Simulation summary

With r2SCAN meta-GGA, we obtain for a Na-for-Ca substitution (NaCa) (20-fold site) in CaNi2Ga (C2/m, no. 12) (1/9 substitution) an a-axis length of 9.026 Å, a lattice parameter b of 5.209 Å, a cell length c of 8.345 Å, an avg. dopant–NN distance (20 neighbors) of 3.150 Å and an atomic volume change ΔΩ/Ω_0 of -0.735 %.